* H-terminated Si(110) (one H per surface Si) after addition of 4.8 HF per nm², recoil ejection of H from the surface, individual trajectory of hydrogen recoiling perpendicularly outward from 0.05 Å below the slab's highest atom, initial kinetic energy 4.338 eV, 1 H–Si bond to the surface, 0 K, 1.25 nm² cell: r2SCAN molecular dynamics force on hydrogen directed back towards the surface at 1.93 fs 2.58 eV/Å, force on hydrogen directed back towards the surface at 4.21 fs 2.77 eV/Å, force on hydrogen directed back towards the surface at 7.24 fs 1.42 eV/Å, force on hydrogen directed back towards the surface at 11.22 fs 0.70 eV/Å, force on hydrogen directed back towards the surface at 17.9 fs 0.24 eV/Å